Within PBEsol on HSE06 geometries, W on Hf's site next to a vacancy of O in HfZrO4 (Pc) (polar orthorhombic phase, Hf and Zr in alternate (001) planes, charge +1, spin 1/2, on the O site with 2 Hf and 2 Zr at a mean 2.19 Å, about C1 symmetry, nucleus: Zr with 6 O at 2.03 to 2.34 Å, 3.35 Å from the atom with the most spin) is found to have a N↑ − N↓ in the atom's Voronoi cell of 0.012 electrons.